Computed values

According to r²SCAN, delafossite copper aluminum dioxide [R-3m] (uniaxially strained by +2% along [0001]) has a calculated band gap of 2.03 eV. According to r²SCAN, Al8CuTiW2 [P312] has a volume of 15.0 Å³ per atom. According to PET-OMat-S (machine-learned potential), Co3VTa2 [R-3m] has an elastic constant C44 of 73.55 GPa, a highest zone-centre vibration of the computed cell of 341.9 cm⁻¹, a Poisson's ratio (Hill average) of 0.302, a longitudinal speed of sound in a polycrystal of 5.227 km/s, a transverse speed of sound in a polycrystal of 2.786 km/s and an elastic Debye temperature of 392.0 K. At the SevenNet-l3i5 (machine-learned potential) level, IrCaAs [P-6m2] (remark: without LO-TO splitting) shows a highest zone-center phonon frequency of 233 cm⁻¹. According to PBEsol, NiCuIn [F-43m] has a bulk modulus of 111 GPa. According to TASK, AlNbO4 (aluminum orthoniobate) [F-43m] has a mean electron effective mass of 2.87 electron masses. At the PBEsol level, GaBNP [Pmc21] shows a volume of 11.7 Å³ per atom. According to PET-MAD-S 1.6 (machine-learned potential), MgBa2S3 [P-3m1] has a formation energy of -2.10 eV per atom. According to r²SCAN, AlAuNb4C2 [P-6m2] has a resistivity from phonons at 300 K (in the basal plane) of 21.99 μΩ cm, a resistivity from phonons at 300 K (along c) of 96.67 μΩ cm, an electron-phonon coupling constant λ of 0.376 and an electrons' mean free path at 300 K of 6.372 nm. At the PET-MAD-S 1.6 (machine-learned potential) level, In4AlSb5 [I-4] shows a volume of 33.8 Å³ per atom. At the HSE06 level, GaInPAs [Pm] shows a calculated band gap of 1.12 eV. At the r²SCAN level, In2SbBi [I-42d] shows a lowest optical phonon at the zone centre (negative if imaginary) of 30.20 cm⁻¹. At the r2SCAN+D4 level, Ba2OBrI [C2/m] (remark: without LO-TO splitting) shows a highest zone-center phonon frequency of 408 cm⁻¹. According to PBEsol, CaCdSe2 [R-3m] (remark: without LO-TO splitting) has a highest zone-center phonon frequency of 203 cm⁻¹. At the r²SCAN level, Hf3Sr2S8 [C2/m] (at 2 GPa) (remark: without LO-TO splitting) shows a highest zone-center phonon frequency of 370 cm⁻¹. At the DD-r2SCANH level, Janus SnSSe (uniaxially strained by +3% along [11-20], zero transverse strain) shows a calculated smallest direct gap of 2.137 eV. At the HSE06 level, CaLi2Na2P2 [R-3m] shows a calculated band gap of 1.89 eV. According to PBEsol, W4Zn3CdO16 [P2] (under biaxial strain of +2% in the (100) plane) has an energy relative to the unstrained cell of 4.855 meV/atom and a mean in-plane stress, positive in tension of 3.120 GPa. According to MACE-MPA-0+D3(BJ) (machine-learned potential), ZrSe2Br2 [C2/m] (under biaxial strain of -3.6% in the (001) plane) (remark: doubtful: it relaxed to a cell whose proportions differ from the given one's by over 8%) has an energy relative to the unstrained cell of 19.57 meV/atom and a mean in-plane stress, positive in tension of -3.311 GPa. According to WC, spinel Ti2MgO4 has a calculated band gap of 0.00 eV. At the SevenNet-l3i5+D3(BJ) (machine-learned potential) level, AuNaRb2O [P4/mmm] shows a shear modulus (Hill average) of 12.71 GPa, a Young's modulus (Hill average) of 31.54 GPa, an elastic constant C11 of 43.18 GPa, an elastic constant C12 of 5.44 GPa, an elastic constant C13 of 9.84 GPa and an elastic constant C33 of 46.86 GPa. At the LDA level, ZnZrBi [P4/nmm] shows a density of states within about 0.4 eV of the Fermi level of 0.486 states/eV per atom. At the LAK level, Sn3PbSe3S [Amm2] (remark: doubtful: it relaxed to a cell whose proportions differ from the given one's by over 8%) shows a mean electron effective mass of 0.22 electron masses. At the HSE06+D3(BJ) level, As2SSe2 [R-3m] (under biaxial strain of +3% in the (0001) plane, other dimensions fixed) shows a calculated smallest direct gap of 0.656 eV, an energy relative to the unstrained cell of 18.86 meV/atom and a mean in-plane stress, positive in tension of 4.655 GPa.